Simulation summary

[DFT-r2SCAN] BaSr3Mg2Si4O14 (space group Cm): mixing enthalpy with respect to P-421m Ba2MgSi2O7 and P-421m Sr2MgSi2O7 = 1.124 meV per atom